crystal	space group	functional	enthalpy of mixing ΔH<sub>mix</sub> from the R3m end members BaTiO<sub>3</sub> and BaSnO<sub>3</sub> [meV atom⁻¹]
Ba<sub>4</sub>Ti<sub>3</sub>SnO<sub>12</sub>	R3m, no. 160	DFT-PBE	-2.998